At the PBEsol level, trigonal CoNi₂Cu₂ [P3̄m1, no. 164] shows an E_f of 0.0 eV/atom.
According to r2SCAN+D3(BJ)+SOC, tetragonal CaRhBi₂ [P4/nmm, no. 129] (remark: doubtful: it includes the strain energy of another functional's geometry) has an E_f of -0.5 eV/atom.
According to r2SCAN+D3(BJ), monoclinic RhGaSe₃ [P2₁/m, no. 11] has an E_f of -0.5 eV/atom.
According to MS1, orthorhombic PdGa₃ [Cmcm, no. 63] (remark: doubtful: it includes the strain energy of another functional's geometry) has an E_f of -0.4 eV/atom.
At the LDA level, monoclinic lanthanum scandium oxide [P2₁/m, no. 11] (remark: doubtful: it includes the strain energy of another functional's geometry) shows an E_f of -3.8 eV/atom.
According to r2SCAN+D3(BJ), monoclinic In₃GaAl₂As₂P₄ [Cm, no. 8] (remark: doubtful: it includes the strain energy of another functional's geometry) has an E_f of -0.5 eV/atom.
At the SG4 level, tetragonal CaCu₂GeS₄ [I4̄2m, no. 121] (remark: doubtful: it includes the strain energy of another functional's geometry) shows an E_f of -0.7 eV/atom.
At the PBEsol level, monoclinic PbGeSn₄S₄TeSe [Cm, no. 8] shows an E_f of -0.4 eV/atom.
At the r2SCAN+D3(BJ) level, Ti2TaMoS8 [Imm2] (remark: doubtful: it includes the strain energy of another functional's geometry) shows an E_f of -1.3 eV/atom.
According to optB88-vdW, tetragonal Sr₂Au₂Sb [P4/mbm, no. 127] (remark: doubtful: it includes the strain energy of another functional's geometry) has an E_f of -0.9 eV/atom.
According to r2SCAN+D3(BJ)-ATM, tetragonal NbRu₅Al₄ [P4/mmm, no. 123] has an E_f of -0.7 eV/atom.
At the r2SCAN level, tetragonal Ti₅Zn₄Al [P4/mmm, no. 123] (remark: doubtful) shows an E_f of -0.3 eV/atom.